DFT results

When In2Ga2Se3Te in Cm (+2% biaxial strain in the (100) plane) is calculated with r²SCAN+D3(BJ), the maximum distance from Ga to its first-shell neighbors is 2.670 Å and the relative change in the (100) interplanar spacing is -1.437 %.

When Ga₄PSb₃ in Cm, #8 (-2.4% (001) biaxial strain) is calculated with DFT (r2SCAN), the maximum distance from Ga to its first-shell neighbors is 2.662 Å and the relative change in the (001) interplanar spacing is 1.647 %.

We ran DFT (r2SCAN) on Ga3AlAsSb3 in Pmm2 (+1.2% biaxial strain in the (100) plane) and found that its maximum distance from Ga to its first-shell neighbors is 2.698 Å and its relative change in the (100) interplanar spacing is -0.593 %.

We ran DFT (r2SCAN) on BiGaO3 in Pcca and found that its maximum distance from Ga to its first-shell neighbors is 1.868 Å.

When β-Ga2O3 in C2/m (-4.5% biaxial strain in the (001) plane) is calculated with DFT (r2SCAN), the maximum distance from Ga to its first-shell neighbors is 2.021 Å and the relative change in the (001) interplanar spacing is 3.535 %.

We ran DFT (r2SCAN) on Sc₃GaN₄ in Cmmm, #65 (-0.5% (010) biaxial strain) and found that its maximum distance from Ga to its first-shell neighbors is 2.298 Å and its relative change in the (010) interplanar spacing is 0.473 %.

We ran DFT (r2SCAN) on orthorhombic LaGaO₃ (+0.75% (001) biaxial strain) and found that its maximum distance from Ga to its first-shell neighbors is 1.996 Å and its relative change in the (001) interplanar spacing is -0.584 %.

When GaAl3P2As2 in Amm2 (at 4 GPa) is calculated with DFT (r2SCAN), the maximum distance from Ga to its first-shell neighbors is 2.407 Å and the ΔV/V0 is -4.307 %.

We ran DFT (r2SCAN) on GaAlB2N4 in Amm2 (-2.25% biaxial strain in the (001) plane) and found that its maximum distance from Ga to its first-shell neighbors is 1.879 Å and its relative change in the (001) interplanar spacing is 1.447 %.

We ran DFT (r2SCAN) on GaAl₃N₄ in C2/m, #12 (-1% (001) biaxial strain) and found that its maximum distance from Ga to its first-shell neighbors is 2.084 Å and its relative change in the (001) interplanar spacing is 0.614 %.

When GaAl₄N₅ in Immm, #71 is calculated with DFT (r2SCAN), the maximum distance from Ga to its first-shell neighbors is 2.082 Å.

When Ga₂AlN₂P in Imm2, #44 is calculated with hybrid DFT (HSE06), the maximum distance from Ga to its first-shell neighbors is 2.019 Å.

When ScIn₂GaN₄ in C2/m, #12 (+1.5% (010) biaxial strain) is calculated with DFT (r2SCAN), the maximum distance from Ga to its first-shell neighbors is 2.280 Å and the relative change in the (010) interplanar spacing is -0.816 %.

When Al₃GaO₄ in P1, #1 (ε_[001] = -2.4%, uniaxial) is calculated with DFT (r2SCAN), the maximum distance from Ga to its first-shell neighbors is 1.942 Å and the avg. transverse strain εT is 0.796 %.

We ran DFT (r2SCAN) on CsGaSe2 in C2/c (at 2 GPa) and found that its maximum distance from Ga to its first-shell neighbors is 2.408 Å and its ΔV/V0 is -10.86 %.

We ran DFT (r2SCAN) on Li₂Ga in Cmcm, #63 (ε_[010] = +1%, uniaxial) and found that its maximum distance from Ga to its first-shell neighbors is 3.197 Å and its avg. transverse strain εT is -0.212 %.

When InAl₃Ga₃P₄Sb₃ in Cm, #8 (-3% (001) biaxial strain) is calculated with hybrid DFT (HSE06), the maximum distance from Ga to its first-shell neighbors is 2.601 Å and the relative change in the (001) interplanar spacing is 2.316 %.

We ran DFT (r2SCAN) on Rh₃Pd₃Zn₃InGa₂ in Cmm2, #35 (at 8 GPa) and found that its maximum distance from Ga to its first-shell neighbors is 3.068 Å and its ΔV/V0 is -4.065 %.

We ran DFT (r2SCAN) on GaAl₄PAs₄ in Imm2, #44 (at 3 GPa) and found that its maximum distance from Ga to its first-shell neighbors is 2.427 Å and its ΔV/V0 is -3.509 %.

We ran DFT (r2SCAN) on RuGa₂ in Fddd, #70 and found that its maximum distance from Ga to its first-shell neighbors is 2.775 Å.

When Ga₃AlPSb₃ in Cm, #8 (+2% (010) biaxial strain) is calculated with DFT (r2SCAN), the maximum distance from Ga to its first-shell neighbors is 2.741 Å and the relative change in the (010) interplanar spacing is -0.985 %.

When MgIrGa in I4mm, #107 (+2% biaxial strain in (001), no Poisson relaxation) is calculated with DFT (r2SCAN) (remark: doubtful), the maximum distance from Ga to its first-shell neighbors is 3.275 Å.

We ran DFT (r2SCAN) on In₃GaTeS₃ in Pm, #6 (+1.5% (001) biaxial strain) and found that its maximum distance from Ga to its first-shell neighbors is 2.700 Å and its relative change in the (001) interplanar spacing is -0.495 %.

When Ag2Ga2GeO6 in C2/m (at 12 GPa) is calculated with DFT (PBEsol), the maximum distance from Ga to its first-shell neighbors is 1.976 Å and the ΔV/V0 is -11.41 %.

When monoclinic Ga2S3 in Cc (-0.5% uniaxial strain along [010]) is calculated with hybrid DFT (HSE06), the maximum distance from Ga to its first-shell neighbors is 2.336 Å and the avg. transverse strain εT is 0.106 %.

We ran DFT (r2SCAN) on Fe₅Ga in Cmmm, #65 (-1.6% (001) biaxial strain) and found that its maximum distance from Ga to its first-shell neighbors is 3.141 Å and its relative change in the (001) interplanar spacing is 2.447 %.

When LiCuGa₂Se₂S₂ in C2, #5 (+1.2% (010) biaxial strain) is calculated with hybrid DFT (HSE06), the maximum distance from Ga to its first-shell neighbors is 2.414 Å and the relative change in the (010) interplanar spacing is -1.378 %.

When GaAl₂N₃ in Imm2, #44 is calculated with DFT (r2SCAN), the maximum distance from Ga to its first-shell neighbors is 1.961 Å.

We ran DFT (r2SCAN) on GaAlNAs in P2221 (-1% biaxial strain in the (010) plane) and found that its maximum distance from Ga to its first-shell neighbors is 2.087 Å and its relative change in the (010) interplanar spacing is 1.104 %.

When InGaO₃ in Cmc2₁, #36 (ε_[100] = +1.5%, uniaxial) is calculated with r²SCAN+D3(BJ), the maximum distance from Ga to its first-shell neighbors is 1.963 Å and the avg. transverse strain εT is -0.819 %.

We ran HSE06+D3 on GaCl₂I in P1̄, #2 (at 1 GPa) and found that its maximum distance from Ga to its first-shell neighbors is 2.136 Å and its ΔV/V0 is -11.14 %.

We ran hybrid DFT (HSE06) on In₃GaSeS₃ in Pm, #6 (-2% (001) biaxial strain) and found that its maximum distance from Ga to its first-shell neighbors is 2.679 Å and its relative change in the (001) interplanar spacing is 0.556 %.